Computed values

Mg2SnGeO6 (R3) by GGA-PBEsol (remark: doubtful: it includes the strain energy of another functional's geometry) -> enthalpy of mixing ΔH_mix from the R32 end members MgGeO3 and MgSnO3 -1.052 meV atom⁻¹